DFT (LDA) run on Ga₂Mg₅Rh₄ [No. 2], (001) surface, d_slab = 7.5 Å finished: work function = 3.57 eV
DFT (LDA) run on La5Ag4Al [P4/mmm], (101) surface, 11.0 Å film finished: work function = 3.40 eV
BEEF-vdW run on Hf₂SSe₅Ta, point defect Nb_Ta in a sheet, 1 of 5 replaced finished: work function = 5.20 eV
rev-vdW-DF2 run on CuPt₂ [No. 63], (001) surface, d_slab = 9.7 Å finished: work function = 5.62 eV
DFT (r2SCAN) run on RuTa₅ [No. 12], (100) surface, d_slab = 9.7 Å finished: work function = 4.01 eV
DFT (LDA) run on Al₂OTi₆ [No. 164], (0001) surface, d_slab = 9.3 Å finished: work function = 4.66 eV
mBEEF run on Ag₂Ba [No. 191], (112̄0) surface, d_slab = 12.0 Å finished: work function = 2.96 eV
DFT (r2SCAN) run on FeN₆Ti₅ [No. 12], (010) surface, d_slab = 4.5 Å (remark: not the ground state) finished: work function = 3.36 eV
rev-vdW-DF2 run on MoNbSe₆W [No. 8], atomically thin sheet, thickness 1 layer finished: work function = 5.55 eV
AM05 run on Ni5In [Cmmm], (100) surface, 5.5 Å film finished: work function = 4.49 eV
DFT-PBEsol run on NbWS2Te2, sheet finished: work function = 4.93 eV
DFT (LDA) run on BrISc [No. 11], atomically thin sheet, layer count 2 finished: work function = 3.45 eV
r²SCAN+rVV10 run on Mn₃P [No. 63], (001) surface, d_slab = 5.2 Å (remark: not the ground state) finished: work function = 3.94 eV
TM run on In₃Ir₂Mg₃Pt [No. 189], (101̄0) surface, d_slab = 6.6 Å finished: work function = 4.24 eV
hybrid DFT (HSE06) run on Fe₂Si [No. 164], (112̄0) surface, d_slab = 7.8 Å (remark: doubtful) finished: work function = 4.65 eV
r²SCAN+rVV10 run on NSr [No. 12], (010) surface, d_slab = 9.3 Å finished: work function = 2.07 eV
r²SCAN+SOC run on YAgAl [P-62m], (10-10) surface, 6.2 Å film finished: work function = 3.02 eV
DFT (LDA) run on MoNb₆ [No. 12], (100) surface, d_slab = 15.3 Å finished: work function = 3.72 eV
hybrid DFT (HSE06) run on Co₄FeNi₄ [No. 139], (001) surface, d_slab = 6.9 Å (remark: doubtful: the run may have ended in a false, metastable or unconverged electronic or spin state) finished: work function = 4.24 eV
hybrid DFT (HSE06) run on CHf₄N₃ [No. 164], (101̄0) surface, d_slab = 13.6 Å finished: work function = 3.43 eV
DFT (r2SCAN) run on NiSi, (001) film, about 8 Å thick, with Co for the outermost Ni finished: work function = 4.55 eV
DFT (r2SCAN) run on Sc3IrO [R-3c], (10-10) surface, 7.0 Å film finished: work function = 3.14 eV
HISS run on NiPt₅ [No. 189], (101̄0) surface, d_slab = 12.2 Å (remark: doubtful) finished: work function = 5.00 eV
AM05 run on Fe₂PdTi₃, (110) surface slab, about 8 Å thick, orientation given in the ordered crystal's axes, with manganese in place of the outermost iron finished: work function = 3.98 eV